| Compound | Space group | Case | Theory | Remark | γ$_{surf}$ [J/m^2] | measured |
|---|---|---|---|---|---|---|
| Al$_3$PAs$_2$(010) slab | Cmc2$_1$, no. 36 | film thickness 10.3 Å | DFT (LDA) | doubtful: it includes the strain energy of another functional's geometry | 0.90 | - |
| dimolybdenum carbide(11-20) slab | R-3m, no. 166 | film thickness 10.4 Å | BEEF-vdW | doubtful: it includes the strain energy of another functional's geometry | 3.26 | - |
| Ta$_3$Mo(010) slab | Immm, no. 71 | film thickness 4.6 Å | r2SCAN+SOC | doubtful: it includes the strain energy of another functional's geometry | 2.74 | - |
| SrZn$_3$(100) slab | C2/m, no. 12 | film thickness 15.2 Å | DFT-PBEsol | - | 0.78 | - |
| PtPd6Ag2 | C2/m | (100) surface, 8.3 Å film | TM | doubtful: it includes the strain energy of another functional's geometry | 1.95 | - |
| Cs3Rb2I5 | C2/m | (100) surface, 15.3 Å film | HISS | doubtful: it includes the strain energy of another functional's geometry | 0.21 | - |
| Ti$_2$TaGe(110) slab | P4/mmm, no. 123 | film thickness 7.0 Å | r2SCAN+SOC | - | 1.93 | - |
| Co$_2$AgSn$_4$(10-11) slab | R-3m, no. 166 | film thickness 3.6 Å | DFT (LDA) | doubtful: it includes the strain energy of another functional's geometry | 1.12 | - |
| CoAgAl(110) slab | I4mm, no. 107 | film thickness 8.2 Å | DFT (LDA) | doubtful: it includes the strain energy of another functional's geometry | 1.90 | - |
| YHf$_2$Zr$_3$N$_6$(100) slab | C2/m, no. 12 | film thickness 6.9 Å | DFT-r2SCAN | - | 1.68 | - |
| Nb$_2$S(100) slab | C2/m, no. 12 | film thickness 6.8 Å | DFT-r2SCAN | - | 1.10 | - |
| CsBiSTe(11-20) slab | R3m, no. 160 | film thickness 10.9 Å | DFT-r2SCAN | - | 0.28 | - |
| ZrSe2 | Pca21 | (100) surface, 13.3 Å film | PET-OMat-S (machine-learned potential) | - | 0.64 | - |
| FeAl$_6$Ge$_2$(10-10) slab | P-62m, no. 189 | film thickness 5.8 Å | DFT-HSE06 | doubtful: it includes the strain energy of another functional's geometry | 0.83 | - |
| Cs$_2$PbBr$_4$(100) slab | C2/m, no. 12 | film thickness 18.7 Å | DFT-PBEsol | - | 0.13 | - |
| lithium metasilicate(110) slab | Cmc2$_1$, no. 36 | film thickness 9.3 Å | revTPSS | doubtful: it includes the strain energy of another functional's geometry | 0.94 | - |
| CdHg$_4$SSe$_4$(100) slab | I-4m2, no. 119 | film thickness 6.4 Å | PET-OMat-S (machine-learned potential) | - | 0.18 | - |
| InAlBP$_3$(100) slab | Pmn2$_1$, no. 31 | film thickness 11.1 Å | DFT-r2SCAN | - | 0.63 | - |
| titanium orthosilicate(100) slab | P-42$_1$m, no. 113 | film thickness 6.6 Å | SevenNet-0 (machine-learned potential) | - | 0.65 | - |
| Ru$_4$FeAl$_5$(110) slab | P4/mmm, no. 123 | film thickness 6.3 Å | DFT-HSE06 | doubtful: it includes the strain energy of another functional's geometry | 2.20 | - |
| KScRu2O6 | Imm2 | (100) surface, 11.3 Å film | DFT-PBEsol | doubtful | 1.07 | - |
| FrNa$_2$P(100) slab | Pmmn, no. 59 | film thickness 7.4 Å | r2SCAN+D4 | - | 0.46 | - |
| cobalt(0001) slab | P6/mmm, no. 191 | film thickness 10.4 Å | DFT (LDA) | doubtful: it includes the strain energy of another functional's geometry | 2.83 | Co (phase not stated): mean surface energy = 1.95 J/m² (at melting point) |
| YbNi$_4$As$_2$(001) slab | P4$_2$/mnm, no. 136 | film thickness 7.4 Å | DFT-HSE06 | doubtful: it includes the strain energy of another functional's geometry | 1.56 | - |
| Ti$_2$Ag$_5$(110) slab | I4/mmm, no. 139 | film thickness 6.1 Å | DFT-r2SCAN | - | 1.46 | - |
| Ba$_4$Sr$_2$Ca$_3$(001) slab | C2/m, no. 12 | film thickness 9.9 Å | DFT-PBEsol | - | 0.40 | - |
| Y$_2$HfGa$_2$(100) slab | P4/mbm, no. 127 | film thickness 18.2 Å | DFT (LDA) | doubtful: it includes the strain energy of another functional's geometry | 1.76 | - |
| TiPt7 | I4/mmm | (100) surface, 9.7 Å film | DFT (LDA) | doubtful: it includes the strain energy of another functional's geometry | 2.75 | - |
| Ta$_{10}$Nb(001) slab | C2/m, no. 12 | film thickness 21.3 Å | DFT-PBEsol | - | 2.92 | - |
| Nb$_4$CrN$_5$(100) slab | I4/m, no. 87 | film thickness 3.4 Å | DFT-r2SCAN | - | 1.45 | - |
| Ti$_2$PBi(11-20) slab | P6$_3$/mmc, no. 194 | film thickness 9.1 Å | DFT-PBEsol | - | 1.63 | - |
| HfTi2N | Cmmm | (100) surface, 6.8 Å film | DFT-r2SCAN | - | 2.08 | - |